PBEsol ΔSCF on r2SCAN+rVV10 geometries gives a C atom (bonded to 3 H and Si; C-Si 1.87 Å; one of 5 alike) of intact adsorbed SiMe3(NHSiMe3) on dehydrated amorphous SiO2 with strained, exposed Si sites and 1.4 free OH/nm² (at a coverage of 0.69/nm²) (remark: its lab check passed, but had no case like this; one small patch, and a learned potential made the glass; the surface is metastable, as it has a lower form) an E_B(C 1s) (adsorbate-free surface E_vac = 0, calibrated to one experimental line) of 290.58 eV.